Calculated properties

formula & symmetry & theory & volume [Å³/atom] \\
\hline
In$_{3}$As$_{2}$P & I$\bar{4}$m2 & r2SCAN+rVV10 & 27 \\
LaAc$_{2}$BiThO$_{4}$Te & P4/nmm & HSE06 & 23 \\
Nb$_{8}$V$_{2}$Tc$_{4}$O$_{7}$ & P4/mmm & r2SCAN & 13 \\
Ca$_{4}$TlPb$_{3}$ & P4/mmm & r2SCAN & 30 \\
Mg$_{2}$MnPd$_{3}$Te$_{3}$ & Imm2 & r2SCAN & 21 \\
Cu2B2Se3S & C2 & r2SCAN & 16 \\
La$_{2}$Pt$_{2}$O$_{7}$ & Fd$\bar{3}$m & r2SCAN & 13 \\
Sc$_{2}$IrPt & Fm$\bar{3}$m & r2SCAN & 17 \\